We ran PBE0-D3(BJ) on the gas-phase reaction SiF3(OSiMe3) → SiF3 + OSiMe3 and found that its d_reactant(Si-O), leaving ligand is 1.580 angstrom, its total Wiberg-Mayer bond index to the leaving ligand is 0.86, its relaxed force constant of the dissociating bond is 608 N/m, its Bader charge of the leaving ligand in the reactant is -0.79 e and its vertical electronic dissociation energy (unrelaxed fragments) is 597 kJ/mol. We ran DFT-r2SCAN on an In atom (neighbours O at 2.04, 2.07, 2.10, 2.16 and 2.27 Å; nearest metal In at 3.09 Å; 3.1 Å from the defect) at interstitial H (charge +1; as a hydroxyl; nearest metals Ga at 2.4 Å, In at 2.7 Å, Ga at 2.8 Å, In at 2.9 Å and In at 3.1 Å) in amorphous ternary oxide containing indium and gallium in a mole ratio of 1 to 1 (remark: not checked against measurements; a learned potential made the glass; includes a lasting rearrangement of the glass; without the cell's charged background, about 0.2 eV higher per unit of positive charge; with the core hole its sign may differ) and found that its initial-state ΔBE(In 1s) vs. the In mean in the defect-free film is 0.55 eV and its initial-state In 1s core-level binding energy shift relative to the same atom in the defect-free structure is 0.39 eV. When a full inhibitor layer of HCOOH (bound by HCOOH + OH* → CHO2* + H2O) on a-SiO₂ slab with 4.1 surface OH per nm² (1.45 nm² slab cell, inhibitor loading 4.1 molecules/nm²) is calculated with r2SCAN+rVV10 (remark: one patch of a glass that a learned potential made; the full layer is unfavourable at 200 °C and 100 Pa; the slab has a lower form), the E_HOMO − E_vac of the slab is -7.72 eV and the conduction band minimum of the slab relative to vacuum is -2.36 eV. When the reaction Si-N + H2 → Si-H + H-N of one molecule with one Si-N bond in amorphous SiBCN with 8% H (modelled as Si28B24N54C8H10) (at one 1.86 Å bond picked for a low transition state, with the attacked Si bonded to 3 N and 1 C, and the leaving N to 3 Si at angles of 107° and 119° to the bond) is calculated with rev-vdW-DF2 on r2SCAN+rVV10 geometries (remark: not checked against measurements; the glass is a bond-switching model; this glass's gap and easiest reactions may be those of defects), the initial-state energy (molecule next to the bond) referenced to the free gas and the bare glass is 0.03 eV. When an isolated slab of 8 cation layers cleaved from bulk α-Al₂O₃ (corundum, R3̄c) along the (011̄2) plane (Miller indices referred to a 4.8 × 4.8 × 13.0 Å cell, under -2% biaxial strain, clean surfaces) is calculated with r2SCAN+rVV10 (remark: this method missed its lab check), the Δd_1,2/d_bulk (cation layers counted from the surface, average of both surfaces) is -9.7 %, the Δd_2,3/d_bulk (cation layers counted from the surface, average of both surfaces) is 2.5 %, the Δd_3,4/d_bulk (cation layers counted from the surface, average of both surfaces) is -0.8 % and the Δd_4,5/d_bulk (cation layers counted from the surface, average of both surfaces) is 0.0 %. When titanium at an interstitial site (Tiᵢ) in α-aluminum fluoride is calculated with DFT-HSE06 (remark: a lower state may be missing; the guest may have taken a host atom's site; the carriers may be the host's own; a charge may not be stable; this method missed its lab check), the upper limit of the stable charge-state range is 4 e. When the transition state of the gas-phase ligand exchange SiBr4 + AlH(CH3)2 → SiHBr3 + Al(CH3)2Br (singlet path, step 1 of 2) is calculated with ωB97X-D3(BJ), the aluminum–bromine distance for the bond that the reaction forms is 2.62 angstrom and the Mayer bond order (MBO) of the Al–Br bond created during the reaction is 0.34. We ran DFT (LDA) on polar orthorhombic (Pca21) HfO2 with Ti on 12.5% of the cation sites (stress-free, one quasi-random Hf28Ti4O64 cell) (remark: not checked against measurements) and found that its isotropic aggregate bulk modulus, (KV + KR)/2 is 225 GPa and its G_VRH is 116 GPa. We ran DFT-HSE06 on an antimony substitutional on selenium (Sb_{Se}) in alpha-germanium selenide (remark: not checked against measurements) and found that its upper limit of the stable charge-state range is 0.00 e and its lower end of the stable charge-state range is -1 e. We ran r2SCAN on r2SCAN+rVV10 geometries on a surface Si atom (bonded to H and 2 Ge, and to O of the adsorbate; 0.3 Å above the adsorbate-free surface's top heavy atom) beside reacted N2O (split into N2 (with no bond to the surface) and O (on Si)) on Si₀.₅Ge₀.₅(100)(2×1) surface with one hydrogen atom bonded to each end of every dimer (adsorbed at a surface density of 0.82 × 10¹⁴ per cm²) (remark: one random arrangement of the alloy; other products may be lower) and found that its Q_Bader of Si (ground state) is 1.73 e and its Bader atomic charge q(Si) in the core-hole final state, hole charge counted is 0.96 e. We ran DFT-r2SCAN on nitrogen at an interstitial site (Nᵢ) in tantalum trialuminide (I4/mmm) (D0_22 structure) (remark: not checked against measurements) and found that its ΔEf relative to the most stable N site (Al-rich limit set by E_f = 0 for a native defect) is 1.39 eV, its ΔEf relative to the most stable N site (Ta-rich limit set by E_f = 0 for a native defect) is 0.00 eV and its formation energy above that of the most favorable N site, for chemical potentials at the middle of their allowed range is 0.16 eV. We ran r2SCAN on r2SCAN+rVV10 geometries on a surface Ru atom (bonded to 6 Al and 4 Ru, and to O of the adsorbate; 0.1 Å above the adsorbate-free surface's top heavy atom; one of 4 alike) beside intact adsorbed RuO4 on clean RuAl(110) surface (adsorbed at a surface density of 1.00 × 10¹⁴ per cm²) (remark: partly dissociated, with a bond stretched by over 18%; at best metastable, as a reacted form is lower) and found that its Q_Bader of Ru (ground state) is -1.40 e and its Bader atomic charge q(Ru) in the core-hole final state, hole charge counted is -1.29 e. We ran RPBE//rev-vdW-DF2 on the step from cyclo[C(CHCH₃)CHCHCHCHCH]* and O* (initial state) to cyclo[C(CHCH₂)CHCHCHCHCH]* and OH* (final state) on the Mo(111) facet and found that its barrier height from the separately adsorbed reactants is 0.66 eV. When the product-side complex on the gas-phase pathway from MoOF₄ + SiH(OSiH₃)₃ to MoH(O)F₃ + SiF(OSiH₃)₃ (singlet; second reactant: a molecular model of a hydride; surface modeled: silica) is calculated with PW6B95-D3(BJ)//ωB97X-D3(BJ) (remark: not checked against measurements), the relative enthalpy at 298 K (vs. separated reactants) is -84.7 kJ/mol. When perovskite-phase LaAlO₃ (I4/mcm film in (001) orientation, strained -1% along both in-plane directions, a ≤ b in the pseudocubic basis) is calculated with DFT-PBEsol (remark: the same calculation in PBEsol on the r2SCAN+rVV10 structure missed its lab check), the electronic contribution to the permittivity along a is 4.72, the ε∞ along b is 4.72 and the optical dielectric constant along the c axis is 4.89. We ran DD-PBE0 on a substitutional fluorine impurity (F_O) in amorphous In-Ga-Zn-O of composition In:Ga:Zn = 5:1:3 (at an O site with original Zn–O bonds of 1.90 and 2.10 Å and In–O bonds of 2.11 and 2.15 Å) (remark: a learned potential made the glass; not checked against measurements; one site in one model) and found that its energy of reaction of ½F₂ with the oxygen vacancy of charge 0 to give a filled site of charge +1 (Fermi level at the bottom of the conduction band, negative if energetically favourable) is -4.07 eV and its energy of reaction of ½F₂ with the oxygen vacancy of charge +2 to give a filled site of charge +1 (Fermi level at the bottom of the conduction band, negative if energetically favourable) is -4.79 eV.